Calculations on tetragonal sodium zinc arsenate in I-4 (-2% uniaxial strain along [100]) with r2SCAN meta-GGA yield a lattice constant c of 7.865 Å, a density of 3.787 g/cm³, a mean distance to the nearest neighbour of 1.820 Å and a mean transverse strain of 1.081 %.
With HISS, we obtain for tetragonal Zr3Sc3Ru2Pt4 in I4/mmm a density of states within about 0.4 eV of the Fermi level of 0.432 states/eV per atom.